* Hf<sub>2</sub>Sn<sub>2</sub>S<sub>7</sub>Te (Cm), under 2 GPa: DFT-r2SCAN largest Te–ligand distance in the first coordination shell 2.924 Å, volumetric change -4.272 %
* W4S3Se4Te (Cm), +1.6% uniaxial strain along [010]: r²SCAN+D3(BJ) largest Te–ligand distance in the first coordination shell 2.704 Å, average strain perpendicular to the loading direction -0.291 %
* Mo4S3Te5 (Cm), -3.6% uniaxial strain along [010]: r²SCAN+rVV10 largest Te–ligand distance in the first coordination shell 2.747 Å, average strain perpendicular to the loading direction 0.742 %
* Ge<sub>4</sub>SSe<sub>2</sub>Te (Pm), under biaxial strain of +1.5% in the (001) plane: rVV10 largest Te–ligand distance in the first coordination shell 2.842 Å, perpendicular strain ε<sub>⊥</sub> along the (001) normal -0.952 %
* ordered GaTe<sub>0.25</sub>Se<sub>0.75</sub> (P2/m), under biaxial strain of +4.5% in the (001) plane: r²SCAN+D3(BJ) largest Te–ligand distance in the first coordination shell 2.687 Å, perpendicular strain ε<sub>⊥</sub> along the (001) normal -2.477 %
* AuAgTe<sub>4</sub> (P2/c), uniaxial strain ∥ [010]: -0.75%: DFT-r2SCAN largest Te–ligand distance in the first coordination shell 3.342 Å, average strain perpendicular to the loading direction 0.180 %
* W2TeO9 (Cmmm), -1.2% uniaxial strain along [100]: DFT-PBE largest Te–ligand distance in the first coordination shell 1.926 Å, average strain perpendicular to the loading direction 0.167 %
* Cd4SSe2Te (Pm), +1.5% uniaxial strain along [010]: DFT-PBE largest Te–ligand distance in the first coordination shell 2.848 Å, average strain perpendicular to the loading direction -0.519 %